{"formula": "BaSr4La intermetallic", "sg": "Amm2, orthorhombic", "xc": "HSE", "density of states within about 0.4 eV of the Fermi energy [states/eV per atom]": 1.394}
{"formula": "LaGa intermetallic", "sg": "C2/c, monoclinic", "xc": "mBEEF", "density of states within about 0.4 eV of the Fermi energy [states/eV per atom]": 0.906}
{"formula": "La2CrFeB8", "sg": "Amm2", "xc": "TM", "density of states within about 0.4 eV of the Fermi energy [states/eV per atom]": 0.234, "spin polarization near the Fermi level [%]": 32.66, "maximum atom-resolved spin moment [Bohr magnetons]": 1.706}
{"formula": "ZrFeH", "sg": "Pmma", "xc": "HSE", "remark": "doubtful: the cells may be in different spin or electronic states, so their differences needn't come from the stated change", "density of states within about 0.4 eV of the Fermi energy [states/eV per atom]": 0.322}
{"formula": "RuSn", "sg": "Cmmm", "xc": "HSE", "density of states within about 0.4 eV of the Fermi energy [states/eV per atom]": 0.451, "spin polarization near the Fermi level [%]": -41.29, "maximum atom-resolved spin moment [Bohr magnetons]": 0.749}
{"formula": "cobalt germanide Co7Ge4", "sg": "P-6m2, hexagonal", "case": "neutral cobalt vacancy (site 2 of 4), cell size N_atoms = 33", "xc": "r²SCAN", "density of states within about 0.4 eV of the Fermi energy [states/eV per atom]": 0.617, "spin polarization near the Fermi level [%]": -41.85, "total magnetization of the cell [Bohr magnetons]": 25.68, "maximum atom-resolved spin moment [Bohr magnetons]": 2.135}
{"formula": "TiB2", "sg": "P-3m1", "case": "Mn substituting for Ti, 1 in 18", "xc": "LDA", "density of states within about 0.4 eV of the Fermi energy [states/eV per atom]": 0.177, "spin polarization near the Fermi level [%]": 19.41, "total magnetization of the cell [Bohr magnetons]": 2.929, "maximum atom-resolved spin moment [Bohr magnetons]": 2.709}
{"formula": "MnPd2Ga intermetallic", "sg": "P4/mmm, tetragonal", "case": "neutral palladium-on-manganese antisite, cell size N_atoms = 32", "xc": "r²SCAN", "density of states within about 0.4 eV of the Fermi energy [states/eV per atom]": 0.381, "spin polarization near the Fermi level [%]": -32.03, "total magnetization of the cell [Bohr magnetons]": 31.62, "maximum atom-resolved spin moment [Bohr magnetons]": 4.264}
{"formula": "lanthanum gallium silicide La2GaSi3", "sg": "Fmmm, orthorhombic", "case": "potassium dopant on a lanthanum site (next to 4 Ga and 8 Si), 25% K doping", "xc": "HISS+SOC", "density of states within about 0.4 eV of the Fermi energy [states/eV per atom]": 0.368}
{"formula": "zirconium iridium phosphide ZrIrP", "sg": "P31m, trigonal", "case": "ruthenium dopant on an iridium site, substituted fraction x = 1/9", "xc": "r2SCAN+rVV10", "density of states within about 0.4 eV of the Fermi energy [states/eV per atom]": 0.488}
{"formula": "IrRhNiAl3 intermetallic", "sg": "P3m1, trigonal", "case": "neutral iridium vacancy, cell size N_atoms = 36", "xc": "r²SCAN", "density of states within about 0.4 eV of the Fermi energy [states/eV per atom]": 0.429}
{"formula": "Ca2Cu4Zn3Al intermetallic", "sg": "P-4m2, tetragonal", "case": "neutral aluminum-on-copper antisite (site 3 of 3), cell size N_atoms = 30", "xc": "HSE", "density of states within about 0.4 eV of the Fermi energy [states/eV per atom]": 0.348}
{"formula": "SrIr2Zn intermetallic", "sg": "R-3m, rhombohedral", "case": "platinum dopant on an iridium site, substituted fraction x = 1/16", "xc": "HSE", "density of states within about 0.4 eV of the Fermi energy [states/eV per atom]": 0.424}
{"formula": "MnCo2Ga4 intermetallic", "sg": "P4/mmm, tetragonal", "case": "neutral cobalt vacancy (12-fold site), cell size N_atoms = 28", "xc": "r²SCAN", "remark": "doubtful", "density of states within about 0.4 eV of the Fermi energy [states/eV per atom]": 0.481, "maximum atom-resolved spin moment [Bohr magnetons]": 3.368}
{"formula": "strontium gold germanide SrAu3Ge", "sg": "C2/m, monoclinic", "case": "neutral gold-on-germanium antisite, cell size N_atoms = 30", "xc": "GGA-PBEsol", "density of states within about 0.4 eV of the Fermi energy [states/eV per atom]": 0.356}
{"formula": "Ca3NTe", "sg": "Pm-3m, cubic", "case": "neutral tellurium vacancy, cell size N_atoms = 40", "xc": "r²SCAN", "density of states within about 0.4 eV of the Fermi energy [states/eV per atom]": 0.379}
{"formula": "B2C2HfSr", "sg": "P-3m1, trigonal", "case": "phosphorus dopant on a carbon site, substituted fraction x = 1/8", "xc": "GGA-PBEsol", "density of states within about 0.4 eV of the Fermi energy [states/eV per atom]": 0.245}
{"formula": "titanium tantalum antimonide TiTaSb", "sg": "I4/mmm, tetragonal", "xc": "HISS", "density of states within about 0.4 eV of the Fermi energy [states/eV per atom]": 0.425}
{"formula": "LaCoGe", "sg": "P4/nmm", "xc": "r²SCAN", "density of states within about 0.4 eV of the Fermi energy [states/eV per atom]": 0.679, "spin polarization near the Fermi level [%]": 8.25, "maximum atom-resolved spin moment [Bohr magnetons]": 0.667}
{"formula": "Hf4MnRh3", "sg": "P4/mmm", "case": "Ni substituting for Rh (next to 8 Hf and 6 Rh), 1 in 12", "xc": "BEEF-vdW", "density of states within about 0.4 eV of the Fermi energy [states/eV per atom]": 0.697}
{"formula": "TiRh2Al8 intermetallic", "sg": "Immm, orthorhombic", "case": "neutral rhodium vacancy, cell size N_atoms = 33", "xc": "r2SCAN+SOC", "density of states within about 0.4 eV of the Fermi energy [states/eV per atom]": 0.331}
{"formula": "As3Co3NiS5", "sg": "R3, rhombohedral", "xc": "r2SCAN+rVV10", "density of states within about 0.4 eV of the Fermi energy [states/eV per atom]": 0.538}
{"formula": "Nb3Fe7CoAl", "sg": "P3m1", "xc": "HSE12s", "remark": "not the ground state", "density of states within about 0.4 eV of the Fermi energy [states/eV per atom]": 0.434, "spin polarization near the Fermi level [%]": 16.27, "maximum atom-resolved spin moment [Bohr magnetons]": 3.270}
{"formula": "hafnium zirconium nitride HfZr4N5", "sg": "I4/mmm, tetragonal", "xc": "HSE", "density of states within about 0.4 eV of the Fermi energy [states/eV per atom]": 0.269}